Computed values

compound, space group, system, theory, remark, result
"Ge(100)-(2×1) with 0.5 ML OH and 0.5 ML H (one of each on every dimer, OH all on one side of the row)", -, "band of the Ge-O stretch of OH bonded to Ge (4 modes per cell) at the reacting site before the step O-H* + SiMe3(NMe2) → O-SiMe3* + HNMe2, 1.3 nm² supercell", r2SCAN+rVV10, -, mean length of the stretching bonds 1.808 Å; Cartesian force constant between the bond's two atoms (along the bond) 18.8 eV/Å²
amorphous In-Ga-Zn-O (In:Ga:Zn = 3:2:1), -, "Ga atom (neighbours O at 1.83, 1.88 and 1.89 Å; H at 1.64 Å; nearest metal In at 3.08 Å; 1.64 Å from the defect) at an O vacancy holding two H (charge +2; as one H on metal and a hydroxyl; the missing O was bonded to 2 In and 2 Ga; nearest metals Ga at 1.7 Å, In at 2.3 Å, In at 2.4 Å, Ga at 2.6 Å and In at 3.5 Å)", HSE06 ΔSCF on r2SCAN geometries, "not checked against measurements; a learned potential made the glass; without the cell's charged background, about 0.2 eV higher per unit of positive charge", core-level Ga 2p binding-energy shift (relative to its element's mean in the defect-free film) 0.29 eV
Al(C2H5)(EtCp) adsorbed on Al-terminated NiAl(100), -, -, rev-vdW-DF2, "an adsorbate's ring lies on the surface, and has nearly left its metal; some starts fell apart, so it may be short-lived", shortest bond from adsorbate Al to surface Al 2.73 Å; shortest bond from adsorbate C to surface Al 2.03 Å; longest Al-C bond length within the adsorbate 2.04 Å; longest C-C bond length within the adsorbate 1.56 Å
a-HfO2 on a-In3GaZn2O8, -, O atom (bonded to 4 Hf at 2.07 to 2.78 Å; 4.7 Å from the defect's centre; 4.0 Å into the amorphous HfO2 from the interface) at an O vacancy (charge +2; 0.4 Å into the amorphous HfO2 from the interface) in a stack, r2SCAN ΔSCF on HSE06 geometries, atoms' shifts narrowly missed their lab check; one small model of the interface; includes a wider rearrangement of the stack; atoms move off their sites, core-level O 1s binding-energy shift (relative to the mean line inside the amorphous HfO2 without the defect) 0.44 eV
(0001) surface of β-Si3N4 covered with NH2 (6.0 nm⁻²) and NH (6.0 nm⁻²), -, "reaction N-H* + AlMeCl2 → N-AlCl2* + CH4 (first ligand exchange), 1.50 nm² surface cell", transition-state theory on rev-vdW-DF2//r2SCAN+rVV10, r2SCAN+rVV10 missed its lab check on barriers, "log10 of the rate constant of crossing the barrier in s⁻¹ (from the adsorbed state, 100 °C) -5.5; log10 of the rate constant of crossing the barrier in s⁻¹ (from the adsorbed state, 200 °C) -1.5; log10 of the rate constant of crossing the barrier in s⁻¹ (from the adsorbed state, 300 °C) 1.1; log10 of the rate constant of crossing the barrier in s⁻¹ (from the adsorbed state, 400 °C) 3.0"
V2N (divanadium nitride), P-31m, "migration of the carbon interstitial, on the way C takes a site of N and pushes that atom out, at the highest saddle for diffusion in three dimensions, C next to 6 V", r2SCAN, -, Bader charge of C -1.40 e; Bader volume of C 10.1 Å³
amorphous In-Ga-Zn-O (In:Ga:Zn = 4:2:3), -, "O atom (of a hydroxyl; neighbours Ga at 1.89 Å (which has 5 O), Zn at 1.93 Å (4 O); H at 0.995 Å; 0.99 Å from the defect) at interstitial H (charge +1; as a hydroxyl; nearest metals Ga at 2.3 Å, Zn at 2.4 Å, Ga at 2.8 Å, In at 3.1 Å and Zn at 3.2 Å)", LAK with a full core hole on r2SCAN geometries, such values missed their lab check; a learned potential made the glass, shift of the onset of the O K-edge absorption (relative to the same atom without the defect) 1.37 eV; shift of the centroid of the O K-edge absorption (relative to the same atom without the defect) 0.74 eV
α-alumina, -, "sodium incorporated on the aluminum sublattice, charge -1, spin 1/2, about C1 symmetry, nucleus: O with 4 Al at 1.87 to 2.00 Å, 2.78 Å from the atom with the most spin", r2SCAN on HSE06 geometries, -, quadrupole coupling eQVzz/h of ¹⁷O 1.73 MHz; net spin on the atom (in its Voronoi cell) 0.023 electrons
alpha-quartz SiO2, P3221, "Ge on Si's site next to interstitial Cu, charge 0, spin 1/2, about C1 symmetry, nucleus: Ge with 4 O at 1.76 to 2.09 Å and 1 Cu at 2.33 Å, part of the defect, 2.33 Å from the atom with the most spin", PBEsol on HSE06 geometries, this charge is never the stable one; the isotropic part lacks core polarization, isotropic ⁷³Ge hyperfine coupling a -386 MHz; axial ⁷³Ge hyperfine coupling b (A∥ = a + 2b) -7.97 MHz
"near-interfacial V_O defect containing 2 added H atoms, a-ZrO2 on a-SiO2", -, distance from interface 1 into the amorphous ZrO2: 1.2 Å, r2SCAN, one site in one model; a metastable level in HSE06; the passivant doesn't stay bonded at the defect; the defect moves or rebonds away from this site; a nearby site is lower; a lower state of another sort isn't counted; the same calculation in HSE06 missed its lab check, transition level above valence band of amorphous ZrO2 (+4/+3) 2.97 eV
a-In-Zn-O (cation ratio In:Zn = 5:1), -, "O atom (bonded to 4 In; 3.04 Å from the defect) at an O vacancy (charge 0; the missing O was bonded to 3 In; nearest metals In at 1.8 Å, In at 1.9 Å, In at 2.4 Å, Zn at 3.0 Å and In at 3.8 Å)", r2SCAN, such values missed their lab check; a learned potential made the glass, quadrupole coupling C_Q of ¹⁷O -2.16 MHz; field-gradient asymmetry η 0.73
reaction of SiF3NH2 with NH3 to form SiF2(NH2)2 and HF in the gas phase, -, -, CCSD(T)//ωB97X-D3(BJ), the same calculation in ωB97M-V missed its lab check on activation energies, "activation enthalpy at 298 K (from separated reactants, singlet path) 96.5 kJ/mol"
H2O_ad + O_ad → 2 OH_ad on the mixed Si–Ti termination of Ti5Si3(0001), -, -, harmonic transition-state theory on rev-vdW-DF2, "this method missed its lab check on barriers; the program warned about an electronic state; the barrier may be too low, as DFT didn't follow the whole path", "log10 of the backward rate constant in s⁻¹ (300 °C, per site at unit coverages) 2.9"
SiHCl2 adsorbate on CoSi2(111) (Si termination) precovered with acetylacetonate at 3.4 nm⁻², -, "1.49 nm² cell, acac: acetylacetonate", rev-vdW-DF2, the surface itself rearranges; the layer has a lower arrangement that the search missed, net Bader charge on the adsorbate -0.54 e; work function change on adsorption 0.08 eV; highest harmonic wavenumber of the adsorbate 2369 cm-1
monoclinic HfO2, P21/c, "Mg on Hf's site next to a vacancy of O, on the O site with 4 Hf neighbours at a mean 2.20 Å, net spin 1 μB at charge -1 and 0 μB at charge -2, in a metastable form at charge -1", HISS, -, mass-weighted displacement ΔQ between the charge states (-1/-2) 2.90 amu^½ Å; largest displacement of an atom between the charge states (-1/-2) 0.11 Å
CdTe (cadmium telluride), F-43m, "Cu interstitial at the Cd-core 30° Shockley partial dislocation, Burgers vector 1/6⟨112⟩, line along ⟨110⟩, glide plane (111), core structure: glide set, unreconstructed, one defect per 18.5 Å of line", HSE06 on r2SCAN geometries, "the same calculation in r2SCAN missed its lab check in Si; includes the potential of a charged line, which depends on the cell", "binding energy to the dislocation (positive if they attract, Fermi level 0.38 eV above the valence band) 0.07 eV; binding energy to the dislocation (positive if they attract, Fermi level 1.46 eV above the valence band) 0.60 eV"